* PbHgSe2 in P3m1, #156: PET-OMAD-S (machine-learned potential) atomic volume 29.0 A^3/atom
* ordered Sn0.25Si0.75O2 in C2, #5, +4.5% biaxial strain in the (001) plane: GGA-PBEsol atomic volume 17.0 A^3/atom
* V2PdCuS4 in P312, #149: GGA-PBEsol density of electronic states g(E) within roughly 0.4 eV on either side of the Fermi level 0.452 states/eV per atom
* Fe3Ni in Cmmm: r²SCAN+rVV10 (remark: doubtful: it includes the strain energy of another functional's geometry) formation energy per atom -0.03 eV atom⁻¹
* La3Rh2ZnGa2 in Cm, #8: GGA-PBEsol formation energy per atom -0.58 eV atom⁻¹
* Ti3Co3Ge2Si in P-62m, #189, -2% uniaxial strain along [11-20]: PET-OMat-S (machine-learned potential) atomic volume 13.4 A^3/atom
* La3GeS2 in C2/m, #12, C2/m order: PET-OMAD-S (machine-learned potential) atomic volume 26.5 A^3/atom
* Fe6GaGe2 in P-62m, #189: GGA-PBEsol formation energy per atom -0.08 eV atom⁻¹
* MgVF6 in Fm-3m, #225: GGA-PBEsol magnetic moment per atom 0.12 μB/atom
* Fe2KSe2 in I4/mmm, #139: GGA-PBEsol calculated band gap Eg 0.00 eV
* CaMgPF in P4/nmm: GLLB-SC calculated lowest direct bandgap 3.311 eV
* Ru2CuAl in P4/mmm, #123: DFT-LDA atomic volume 12.5 A^3/atom
* TiRu2Ni in P4/mmm: BEEF-vdW lowest zone-center optical phonon frequency (negative if imaginary) 141.0 cm⁻¹
* Ba2La2O5 in P4/mmm, #123: MACE-MPA-0 (machine-learned potential) (remark: without LO-TO splitting) highest Γ-point phonon frequency 571 cm⁻¹
* Co3Pd4Ni in Pmm2, #25, -0.5% uniaxial strain along [010]: EAM (force field) elastic strain energy 0.185 meV per atom, axial stress under uniaxial loading (tensile positive) -0.903 GPa
* Dy2CuO4 in I4/mmm, #139: PBEsol+DMFT largest screened d-shell local moment in the paramagnetic phase 0.237 μ_B, instantaneous d-shell moment (maximum over sites) 0.796 μ_B, effective mass enhancement 2.085